First-principles data

r2SCAN predicts that La2PtIn8 (P4/mmm, #123) has a free-carrier plasma frequency of 4.29 eV, an rms band velocity at the Fermi level of 6.81 ×10⁵ m/s, an interconnect figure of merit ρλ of 19.6 ×10⁻¹⁶ Ω m², a minimum plasma frequency of 3.06 eV, a max. plasma freq. of 4.78 eV and a ρλ product along the best axis of 16.2 ×10⁻¹⁶ Ω m².
r2SCAN predicts that Rh2MoGa (P4/mmm, #123) has a reflectance at a wavelength of 450 nm of 56 %, a reflectance at a wavelength of 550 nm of 62 %, a reflectance at a wavelength of 633 nm of 61 % and a reflectance at a wavelength of 650 nm of 61 %.
HSE06 predicts that Cu2SeS3 (Pm, #6) has a calculated band gap of 0.00 eV.
r2SCAN gives Pa2MgSb2N2 (C2/m, #12) a hole effective mass at 2° from the a axis of 0.29 m₀, a valence-band hole effective mass at an angle of 2° to the reciprocal axis c* of 0.70 m₀ and a hole eff. mass (b direction) of 4.2 m₀.